Crystal, Symmetry, Case, Theory, Remark, Result
YAuO, P4/nmm, "La substituting for Y, 1 in 8", r2SCAN+SOC, -, calculated gap between filled and empty levels 0.000 eV
chromic iodide, P3̄1m, "neutral H at an interstitial site, 24-atom supercell", PBEsol+DMFT, -, largest lasting moment of a d shell in the paramagnet 3.533 μB; largest instantaneous moment of a d shell 3.692 μB
Ti₂MoC₂Si, P6̄m2, "neutral Ti antisite on the Si site (next to 6 Mo), 48-atom supercell", HSE06, -, density of states within about 0.4 eV of the Fermi level 0.311 states/eV per atom
Mg₂Pt, I4/mcm, "Mn-on-Mg substitution, 1 out of 16", HSE06, -, substitution energy 0.39 eV
Zr₄CrZn₃, P4/mmm, "(110) slab, 6.9 Å slab", HSE06, "doubtful: the cells may be in different spin or electronic states, so their differences needn't come from the stated change", spin polarisation near the Fermi level -29.76 %
Ni3CuAl2, P4/mmm, -, PBEsol+DMFT, -, largest lasting moment of a d shell in the paramagnet 0.053 μB; largest instantaneous moment of a d shell 0.950 μB; mass enhancement of the quasiparticles 1.243
tetragonal potassium metaniobate, -, "Ca-on-K substitution, 25% Ca doping", r2SCAN, doubtful, net spin moment of the cell 0.256 μB; largest spin moment on one atom 0.055 μB
PtRh₃Al₄, Im3̄m, -, MACE-MPA-0 (machine-learned potential), doubtful: the cell and its end members may not have kept one structure, energy of mixing from RhAl and PtAl in the Pm-3m structure 3.046 meV/atom